First-principles data

Crystal & Symmetry & System & Method & Remark & Result \\
\hline
amorphous InGaZnO4 of low density (5.53 g/cm³) & - & Ga atom (bonded to 4 O; 3.59 Å from the defect) at an O vacancy (charge 0; the missing O was bonded to 3 In; nearest metals In at 1.8 Å, In at 2.3 Å, In at 2.3 Å, Ga at 3.6 Å and Zn at 3.6 Å) & LAK on r2SCAN geometries & such values missed their lab check; a learned potential made the glass & ⁷¹Ga quadrupolar coupling constant C_Q -11.9 MHz \\
bare Mo(110) & - & reaction MoCl5 → MoCl4* + Cl* at a full inhibitor layer of trichloro(propyl)silane (bound by Si(nPr)Cl3 → SiC3H7* + 3 Cl*; 2.0 per nm²), less one molecule per cell,, 1.54 nm² cell & r2SCAN+rVV10 & an unconfirmed saddle; the inhibitors move aside, over an unknown barrier; the reference layer relaxed to a lower form & Bader charge of the reacting Cl atom at the transition state -0.60 e \\
polar orthorhombic (Pca21) HfO2 & - & (001) film at -2% biaxial strain, uniform polarization reversal through the tetragonal structure & HSE06 on r2SCAN+rVV10 geometries & not checked against measurements & polarization switching barrier 81.9 meV per formula unit \\
free pair of neutral neon and barium atoms & - & lowest electronic state found, head-on collision, by centre-of-mass energy & scalar-relativistic CCSD(T) & not checked against measurements & turning-point distance for a collision energy of 1 eV 2.248 Å; turning-point distance for a collision energy of 3 eV 1.942 Å; turning-point distance for a collision energy of 10 eV 1.611 Å; turning-point distance for a collision energy of 30 eV 1.294 Å; turning-point distance for a collision energy of 100 eV 0.985 Å; turning-point distance for a collision energy of 300 eV 0.753 Å \\
bare Ru(0001) facet & - & reaction TiCl4 → TiCl3* + Cl* (dissociative adsorption), 1.01 nm² cell & r2SCAN+rVV10 & other bonds change too; the saddle covers only a later part of the step & Bader charge of the reacting Ru atom at the transition state -0.06 e; Bader charge of the reacting Ti atom at the transition state 1.58 e; Bader charge of the reacting Cl atom at the transition state -0.50 e \\
thermal atomic layer deposition of CoSi on Co/Si-terminated CoSi(100) using Co(Me-amd)2 followed by SiH2Cl2 & - & doses: 10 Pa for 2 s then 100 Pa for 10 s, with 5 s purges, Me-amd: N,N'-dimethylacetamidinate & a mean-field microkinetic model on RPBE//rev-vdW-DF2 (worse than guessing on published processes) & this model missed its lab check; growth from the precursor alone may be false; the precursor already loosens a ligand as it lands; the model has no sink for the precursor's carbon, so any that stays limits growth; some by-products' volatility is assumed; unlimited, CVD-like growth from an endless supply of gas, off the film's composition, with solid C favoured & net per-cycle Co growth at 100 °C 3.0 atoms/nm²; net per-cycle Si growth at 100 °C 5.9 atoms/nm²; net per-cycle Co growth at 200 °C 180 atoms/nm²; net per-cycle Si growth at 200 °C 3.0 atoms/nm²; net per-cycle Co growth at 300 °C 57 atoms/nm²; net per-cycle Si growth at 300 °C 120 atoms/nm² \\
4H-SiC & P63mc & Ge on Si's site next to a vacancy of C, 4H polytype, charge +1, spin 1/2, on the hexagonal site of Si and the quasi-cubic site of C, about Cs symmetry, nucleus: Si with 4 C at 1.87 to 1.88 Å, 3.07 Å from the atom with the most spin & r2SCAN on HSE06 geometries & the isotropic part lacks core polarization & Fermi-contact hyperfine coupling a for silicon-29 -15.3 MHz; b(²⁹Si) (A∥ = a + 2b) -1.37 MHz \\
monoclinic ZrO2 & - & Mn_Zr center, in its lowest form at each charge & HSE & not checked against measurements & V_rel (q = -2, E_F = VBM) 3.1 Å³; relaxation volume of the defect with charge -2, electron chemical potential at the CBM 4.3 Å³ \\
methylated amorphous SiO2 (a model of SiOCH), with 2.8 Si-CH3 and 1.4 OH per nm² & - & inhibitor layer of (diethylamino)trimethylsilane (bound by SiMe3(NEt2) + H* → SiC3H9* + C4H11N), 1.45 nm² cell & r2SCAN+rVV10 & this method missed its lab check on layers' densities and losses; another form might fill its gaps; one patch of a glass that a learned potential made; the slab may have a lower form & stepwise reaction energy per added molecule for a coverage increase from 0 to 0.7 molecules/nm² -1.06 eV; stepwise reaction energy per added molecule for a coverage increase from 0.7 to 1.4 molecules/nm² 0.17 eV \\
gas-phase reaction PH2(iBu) → PH2 + iBu & - & - & a collision-limit estimate on CCSD(T)//PBE0-D3(BJ) & not checked against measurements & log10 of the upper limit to the high-pressure-limit rate constant (s⁻¹) at 200 °C -12.8; log10 of the upper limit to the high-pressure-limit rate constant (s⁻¹) at 300 °C -7.3; log10 of the upper limit to the high-pressure-limit rate constant (s⁻¹) at 400 °C -3.3 \\
pristine (0001) facet of α-phase Al2O3 & - & O atom (in C3H5O2; bonded to C; accepting an H bond from O) of reacted EtCOOH (split into C3H5O2 (on Al) and H (on O)), coverage 0.73 per nm² & HSE06 ΔSCF on r2SCAN+rVV10 geometries & not checked against measurements; other products may be lower & core-level O 1s binding-energy shift (relative to O bonded to C in gaseous EtCOOH) -1.08 eV \\
trigonal Nb2N & P-31m, No. 162 & Ni_N center, the lowest of the inequivalent sites, rich limits set by the pure elements or spontaneous vacancies, ignoring other compounds & optB86b-vdW on r2SCAN geometries & not checked against measurements & solution energy of Ni under Nb-rich conditions, relative to bulk Ni 2.31 eV; solution energy of Ni under N-rich conditions, relative to bulk Ni 5.46 eV \\
an O vacancy near the interface of amorphous Al2O3 on amorphous InGaZn4O7 & - & 3.0 Å into the amorphous Al2O3 from interface 1, at a site bonded to 3 Al, Fermi level at the VBM of amorphous InGaZn4O7, against O2 molecules & HISS & one site in one model; not checked against measurements & E_f (q = 0) 7.24 eV \\
SiI2N(C(CH3)(NCH(CH3)2))(CH(CH3)2)* dissociation to I* + SiIN(C(CH3)(NCH(CH3)2))(CH(CH3)2)* over the nickel-terminated (100) facet of δ-Ni2Si (lattice constants b < a < c) & - & - & optB88-vdW//rev-vdW-DF2 & the same calculation in rev-vdW-DF2 missed its lab check & activation barrier relative to the adsorbed reactant 0.21 eV \\
uncovered (111) face of copper & - & band of the symmetric Cu-N stretch of NH bonded to C and two Cu (one mode per cell) at the reacting site after the step aniline → NHPh* + H* (aniline dissociates at a bond to H), 0.9 nm² cell & r2SCAN+rVV10 & such values missed their lab check in r2SCAN+rVV10; the product may have lower forms & harmonic frequency 344 cm-1; harmonic frequency with H replaced by D 325 cm-1 \\
MgCp2 adsorbed on bare Rh(111) & - & coverage 1.01 per nm², intact & r2SCAN+rVV10 & partly dissociated, with a bond stretched by over 18%; at best metastable, as a reacted form is lower in r2SCAN+rVV10 & total Bader charge summed over the adsorbate atoms, net of nuclear charge 0.59 e; change in surface work function due to the adsorbate -1.37 eV \\
gas-phase oxidative addition Pt(CH3)2(cod) + HCl → PtH(CH3)2(cod)Cl & - & cod: 1,5-cyclooctadiene & ωB97X-D3(BJ) & a species has a lower, rearranged form; the path may end in a higher isomer of the product & product Cl-H distance for the bond that was broken 3.97 Å; Mayer bond order of the broken Cl-H bond in the product 0.10; new Pt–Cl bond length in the product 2.44 Å; MBO(Pt–Cl) for the new bond in the product 0.67; new Pt–H bond length in the product 1.55 Å; MBO(Pt–H) for the new bond in the product 0.80 \\
Sn on Ge's site in free-standing monolayer GeS (puckered) & - & - & rev-vdW-DF2 & not checked against measurements & formation energy when neutral (from α-Sn and diamond-structure Ge) -0.33 eV \\
reaction SiCl* + H* → HCl* + Si* on Si-terminated tetragonal MoSi2(112) & - & - & r2SCAN+rVV10//rev-vdW-DF2 & not checked against measurements; the surface itself rearranges & reaction energy at infinite separation of the adsorbed species 1.39 eV \\
third intermediate in the aqueous cleavage of the Si-N bond of Si(OSiH3)(NH2)2-NHSiH3 (a cluster model of silicon oxynitride) by acid hydrolysis with H3O⁺ & - & 3 further explicit waters, etchant at 1 mol/L, associative path; at this point: adduct & ωB97M-V/SMD//B3LYP-D4 & - & WBI of the Si–N bond to the leaving group 0.79; IAO charge on the central Si atom 1.79 e; IAO-derived partial atomic charge on the N being displaced -1.18 e \\
beta-Si3N4 & P6_3/m, No. 176 & P_Si-H_i, charge 0, Cs symmetry, local vibrational mode: the 3rd highest of 3, mostly of atoms other than the defect's H, in a phonon gap & r²SCAN & its lab check passed, but had no case like this & harmonic frequency shift on replacing the defect's hydrogen with deuterium -5.6 cm-1; harmonic H/D frequency ratio with the defect's H replaced by D 1.007 \\
gaseous HfF2(NH3) & - & name: amminedifluorohafnium & binary-encounter-Bethe (BEB) theory on Hartree-Fock orbitals with an ωB97M-V threshold & not checked against measurements; Hartree-Fock's electronic state may differ from DFT's; the spin-orbit correction may lower a closed shell slightly too much & σ_ion (total, electron impact, 50 eV) 9.09 Å²; σ_ion (total, electron impact, 70 eV) 9.61 Å²; σ_ion (total, electron impact, 100 eV) 9.49 Å²; σ_ion (total, electron impact, 200 eV) 7.85 Å²; σ_ion (total, electron impact, 500 eV) 4.83 Å²; σ_ion (total, electron impact, 1000 eV) 3.00 Å² \\
the gas-phase oxidative addition MoCp2 + SiH4 → MoH(SiH3)Cp2 & - & - & ωB97X-D3(BJ) & spin-contaminated & entropy of activation at 298 K with respect to the free reactants (singlet channel, 1 bar standard state) -141.8 J/(mol K); change in zero-point energy on going from the free reactants to the singlet transition state 4.8 kJ mol⁻¹ \\
hexagonal WC & P-6m2, No. 187 & Mn diffusing interstitially & r²SCAN & - & Bader charge of Mn in the lowest-energy configuration 0.07 e; μ(Mn) in the lowest-energy state 0.0 μB; defect relaxation volume in the ground state 14.3 Å³; minimum Mn-C distance in the ground state 1.86 Å; minimum Mn-W distance in the ground state 2.32 Å \\
cation-codoped polar orthorhombic HfO2 containing In (12.5% of cation sites) and Ta (12.5% of cation sites) & - & stress-free, one quasi-random Hf24In4Ta4O64 cell & DFT-LDA & not checked against measurements & mean optical dielectric constant 5.28 \\
gas-phase ion-pair formation e⁻ + iPr-fmd → (CH3)2CHNCNCH(CH3)2⁺ + H⁻ + e⁻ & - & parent molecule: the neutral radical of the N,N'-diisopropylformamidinato ligand & r2SCAN-D4//ωB97X-D3(BJ) & not checked against measurements & thermochemical onset at 0 K 8.90 eV \\
layer of atomic H on the Ir(111) surface & - & 15.5 H atoms/nm² & RPBE on rescaled rev-vdW-DF2 geometries & the same calculation in rev-vdW-DF2 missed its lab check on pure metals & mean adsorption energy per H atom (H taken from gaseous ½ H2, negative if exothermic) -0.24 eV \\
gaseous Ta(NtBu)H3 & - & name: (tert-butylimido)trihydridotantalum & binary-encounter-Bethe (BEB) theory on Hartree-Fock orbitals with an ωB97M-V threshold & not checked against measurements; Hartree-Fock's electronic state may differ from DFT's & σ_ion (total, electron impact, 70 eV) 18.5 Å²; σ_ion (total, electron impact, 100 eV) 17.9 Å²; σ_ion (total, electron impact, 200 eV) 14.1 Å²; σ_ion (total, electron impact, 500 eV) 8.24 Å²; σ_ion (total, electron impact, 1000 eV) 4.98 Å² \\
monoclinic (P21/c) Hf0.5Zr0.5O2 & - & clamped to the polar phase's (111) plane at 0% biaxial strain, in its own lowest orientation, one quasi-random Hf16Zr16O64 cell & HSE06 on r2SCAN+rVV10 geometries & not checked against measurements; the monoclinic phase is strongly distorted & theoretical E_gap 5.99 eV \\
electron-impact ion-pair formation from gas-phase PbS2 giving PbS⁺ and S⁻ & - & - & PBE0-D3(BJ)//ωB97X-D3(BJ) & not checked against measurements & thermochemical onset at 0 K 8.53 eV \\
vacant N site near the interface of SiO2 on both polar faces of GaN & - & 1.3 Å into the GaN from interface 1, the Ga face, (0001), of GaN against SiO2, at a site bonded to 4 Ga & HISS & one site in one model; one charge is only metastable; the same calculation in HSE06 missed its lab check & -2/-3 CTL relative to the GaN VBM 4.60 eV \\
single P_Al defect in the first atomic layer of CoAl(110) (Al/Co termination) & - & - & BEEF-vdW on rescaled rev-vdW-DF2 geometries & the same calculation in rev-vdW-DF2 missed its lab check on pure metals & substitution energy E_sub with PH3 gas minus 3/2 H2 as the P reservoir and solid Al as the Al reservoir -0.62 eV; segregation energy relative to the equivalent site 4.1 Å below the surface (negative if this site is favored) -1.06 eV \\